When the (11-20) surface plane of In2Ga2AlAs5 (indium gallium aluminum arsenide) (R3m) (8.3 Å film) is calculated with AM05, the E_vac − E_CBM is 3.77 eV.